With r2SCAN, we obtain for tetragonal Ca2Ru2GeSi [P4mm, tetragonal] a colour CIELAB (L*) of 72, a colour CIELAB (a*) of -3, a colour CIELAB (b*) of 9 and a colour CIELAB (C*) of 10. Calculations on NbS2Br2 [P-1] with r2SCAN+rVV10 shifted to the HSE06 gap yield a calculated onset above band gap of 0.20 eV, an onset of direct absorption at 10 per μm of 3.58 eV, a direct absorption at 589 nm of 0.00 per μm and an efficiency of an ideal solar cell 0.5 μm thick by direct absorption of 9.3 %. Calculations on triclinic SrCa7Mn6Al2O20 [P1, triclinic] with r2SCAN+U yield an electron density of states mass of 0.57 m_e, an effective density of conduction states at 300 K of 1.1e+19 per cm³, a distance to the next conduction band of its spin of 0.64 eV, a distance to the conduction bottom of the other spin of 0.68 eV, a hole mass of 2.4 m_e and a hole density of states mass of 2.3 m_e. With r2SCAN shifted to the HSE06 gap + SOC, we obtain for CsK2NpO5 [Immm] a refractive index at 589 nm (along a) of 1.92, a refractive index at 589 nm (along b) of 1.90 and a refractive index at 589 nm (along c) of 1.91. Calculations on orthorhombic Nb2Pt3S8 [Pbam, orthorhombic] with r2SCAN shifted to the HSE06 gap yield a calculated onset above band gap of 0.27 eV, an onset of direct absorption at 10 per μm of 1.46 eV, a direct absorption at 589 nm of 23 per μm and an efficiency of an ideal solar cell 0.5 μm thick by direct absorption of 23.9 %. Calculations on Mn2AsPO7 [Cm] with r2SCAN+U yield an elastic constant (C46) of 2.8 GPa. Calculations on Rb2NaCrBr6 [Fm-3m] with r2SCAN+U+rVV10 yield an electrons per atom (filled shells, Rb 4p) of 6.0, a band centre from the valence band top (filled shells, Rb 4p) of -9.41 eV, an electrons per atom (filled shells, Cr 3d) of 4.5, a band centre from the valence band top (filled shells, Cr 3d) of -2.28 eV, an electrons per atom (filled shells, Br 4p) of 5.6 and a band centre from the valence band top (filled shells, Br 4p) of -1.52 eV. Calculations on monoclinic K2NiCl2F2 [C2/m, monoclinic] with r2SCAN+U yield a magnetisation of 0.16 T. Calculations on monoclinic CaGe(PO4)2 [C2/m, monoclinic] with r2SCAN yield a distance to the next valence band of 0.30 eV. With r2SCAN, we obtain for trigonal BaPtAsO6 [P312, trigonal] a mean Bader charge (Ba) of 1.71 e, a mean Bader charge (Pt) of 1.80 e, a mean Bader charge (As) of 2.82 e and a mean Bader charge (O) of -1.06 e. Calculations on tetragonal Ti2IrPdCu2In2 [P-4m2, tetragonal] with r2SCAN yield a shear modulus of 34.4 GPa, a Young's modulus of 96.3 GPa, a Poisson ratio of 0.40, a density of 9.99 g/cm³, a hydrostatic bulk modulus of 158 GPa and a universal anisotropy index of 6.3. With r2SCAN, we obtain for orthorhombic LaPtSn2 [Cmcm, orthorhombic] a nearest neighbours (Pt–Sn) of 2.67 Å, a nearest neighbours (La–Sn) of 3.27 Å and a nearest neighbours (La–Pt) of 3.45 Å. With r2SCAN+rVV10, we obtain for CsAgBiBr6 [C2] an electrons per atom (filled shells, Bi 6p) of 2.0, an electrons per atom (filled shells, Br 4p) of 5.4 and a band centre from the valence band top (filled shells, Br 4p) of -1.64 eV. With r2SCAN, we obtain for Y3CuIn5 [P-62m] a mean Bader basin volume (Y) of 17.8 Å³, a mean Bader basin volume (Cu) of 19.4 Å³ and a mean Bader basin volume (In) of 28.5 Å³. Calculations on orthorhombic Pb2OBrF [Cmme, orthorhombic] with r2SCAN yield a formation energy of -1.69 eV per atom. Calculations on monoclinic AgCrO4 [C2/m, monoclinic] with r2SCAN+rVV10 yield a field gradient Vzz (Ag) of -11.8 ×10²¹ V/m², a field gradient's asymmetry (Ag) of 0.61, a field gradient Vzz (Cr) of 1.04 ×10²¹ V/m², a field gradient's asymmetry (Cr) of 0.29, a quadrupole coupling size (Cr) of 3.78 MHz and a highest NQR line (Cr) of 1.92 MHz. With r2SCAN shifted to the HSE06 gap, we obtain for monoclinic RbKAs2O6 [C2/c, monoclinic] a refractive index at long wavelengths of 1.64, an electronic permittivity of 2.69, a refractive index at 589 nm of 1.66, a birefringence at long wavelengths of 0.069, a birefringence at 589 nm of 0.071 and a Abbe number of 49. With r2SCAN+rVV10, we obtain for triclinic Fr8CmO6 [P-1, triclinic] an other spins edge below the valence band top of 0.70 eV and an other spins edge above the conduction band bottom of 0.03 eV. With r2SCAN, we obtain for tetragonal ScAu3 [I4/mmm, tetragonal] a mean Bader charge (Sc) of 1.73 e and a mean Bader charge (Au) of -0.58 e. Calculations on LaCoSi [P21/c] with r2SCAN yield an elastic constant (C11) of 109 GPa, an elastic constant (C12) of 46.1 GPa, an elastic constant (C13) of 55.5 GPa, an elastic constant (C22) of 121 GPa, an elastic constant (C23) of 60.8 GPa and an elastic constant (C33) of 157 GPa. Calculations on orthorhombic Ba2ZnAs2 [Cmc21, orthorhombic] with r2SCAN+rVV10 yield an electron mass (along c) of 0.38 m_e, an electron mass (along a) of 0.49 m_e and an electron mass (along b) of 2.1 m_e. With r2SCAN, we obtain for rhombohedral Ba2AgO2F [R-3m, rhombohedral] an electron mass (in the ab plane) of 1.3 m_e and an electron mass (along c) of 0.97 m_e. With r2SCAN, we obtain for orthorhombic Ba2Cu3Si5 [Ibam, orthorhombic] a nearest neighbours (Cu–Si) of 2.46 Å, a nearest neighbours (Si–Si) of 2.47 Å and a nearest neighbours (Ba–Si) of 3.28 Å. Calculations on orthorhombic BaN2F [Pmmn, orthorhombic] with HSE06 yield a calculated least direct gap of 0.22 eV.